{"compound": "cubic Mg₃CAs", "space_group": "Pm3̄m", "method": "r²SCAN", "formation energy [eV per atom]": -0.1}
{"compound": "rhombohedral Bi₃Te₄I", "space_group": "R3m", "method": "HSE06+D3", "formation energy [eV per atom]": -0.3}
{"compound": "tetragonal mercury(II) oxide", "space_group": "I4/mmm", "experiment": "HgO (montroydite, Pnma): formation enthalpy = -21.7 kcal/mol (red form)", "method": "rev-vdW-DF2", "formation energy [eV per atom]": -0.2}
{"compound": "hexagonal CaAlSi", "space_group": "P6̄m2", "method": "r²SCAN", "formation energy [eV per atom]": -0.4}
{"compound": "orthorhombic LiBr·H₂O", "space_group": "Pmma", "experiment": "LiBr(H2O) (phase not stated): formation enthalpy = -662.3 kJ/mol (298.15 K)", "method": "r2SCAN+rVV10", "formation energy [eV per atom]": -1.4}
{"compound": "cubic ScTc", "space_group": "Pm3̄m", "method": "r²SCAN", "formation energy [eV per atom]": 0.0}
{"compound": "SmMnSbO", "space_group": "P4/nmm", "method": "r²SCAN", "formation energy [eV per atom]": -2.0}
{"compound": "defect chalcopyrite cadmium thioaluminate", "space_group": "I4̄", "method": "r²SCAN", "formation energy [eV per atom]": -1.2}
{"compound": "SrAu2Si2", "space_group": "I4/mmm", "method": "GGA-PBEsol", "formation energy [eV per atom]": -0.6}
{"compound": "rhombohedral K₂Zn(SeO₃)₂", "space_group": "R3̄m", "method": "r2SCAN+rVV10", "formation energy [eV per atom]": -1.5}
{"compound": "hexagonal CaAlGe", "space_group": "P6̄m2", "method": "r²SCAN", "formation energy [eV per atom]": -0.5}
{"compound": "cubic ordered LiI₀.₅Cl₀.₅", "space_group": "Fd3̄m", "method": "r2SCAN+rVV10", "formation energy [eV per atom]": -1.7}
{"compound": "Li2O2", "space_group": "Cmce", "experiment": "Li2O2 (hexagonal, P63/mmc): formation enthalpy = -1.65 eV/atom", "method": "r²SCAN", "formation energy [eV per atom]": -1.5}
{"compound": "InGaO₃ II", "method": "r2SCAN+rVV10", "formation energy [eV per atom]": -2.0}
{"compound": "tetragonal TaVTe", "space_group": "P4/nmm", "method": "r2SCAN+rVV10", "formation energy [eV per atom]": -0.2}
{"compound": "cubic Rh₂Te", "space_group": "Fm3̄m", "method": "r²SCAN", "formation energy [eV per atom]": -0.2}
{"compound": "hexagonal zirconium monotelluride", "space_group": "P6̄m2", "method": "r2SCAN+rVV10", "formation energy [eV per atom]": -1.1}
{"compound": "rhombohedral La₂MnPdO₆", "space_group": "R3̄", "method": "r²SCAN", "formation energy [eV per atom]": -2.6}
{"compound": "Ge2TeI2", "space_group": "R-3m", "method": "r2SCAN+rVV10", "formation energy [eV per atom]": -0.2}
{"compound": "tetragonal AgPbBiF₈", "space_group": "I4̄", "method": "r²SCAN", "formation energy [eV per atom]": -2.1}
{"compound": "cubic FeHfTe", "space_group": "F4̄3m", "method": "r2SCAN+rVV10", "formation energy [eV per atom]": -0.4}
{"compound": "tetragonal YTh", "space_group": "P4/mmm", "method": "GGA-PBEsol", "formation energy [eV per atom]": 0.1}
{"compound": "orthorhombic Ac₂SnTe₄Se₃", "space_group": "Amm2", "method": "r2SCAN+rVV10", "formation energy [eV per atom]": -1.2}
{"compound": "tetragonal Sc₂UO₅F₂", "space_group": "P4/mmm", "method": "r²SCAN", "formation energy [eV per atom]": -3.5}
{"compound": "cubic lead(II) oxide", "space_group": "P2₁3", "experiment": "PbO (phase not stated): formation enthalpy = -217.86 kJ/mol (298 K)", "method": "r2SCAN+rVV10", "formation energy [eV per atom]": -1.2}
{"compound": "tetragonal CsPdPSe₄", "space_group": "I4/mcm", "method": "r2SCAN+rVV10", "formation energy [eV per atom]": -0.6}
{"compound": "AsSeI", "space_group": "Pna21", "method": "r2SCAN+rVV10", "formation energy [eV per atom]": -0.2}
{"compound": "In2Nb4O11", "space_group": "R-3c", "method": "r²SCAN", "formation energy [eV per atom]": -2.5}
{"compound": "cubic LiZr₃P₄", "space_group": "Pm3̄m", "method": "r²SCAN", "formation energy [eV per atom]": -1.3}
{"compound": "TaIr", "space_group": "P4/mmm", "method": "r²SCAN", "formation energy [eV per atom]": -0.6}
{"compound": "YC2", "space_group": "Pa-3", "experiment": "YC2 (I4/mmm): formation enthalpy = -26 kcal/mol, or -0.376 eV/atom (298.15 K)", "method": "r²SCAN", "formation energy [eV per atom]": 0.0}
{"compound": "rhombohedral BaTl₂Bi₂Se₂", "space_group": "R3̄m", "method": "r2SCAN+rVV10", "formation energy [eV per atom]": -0.8}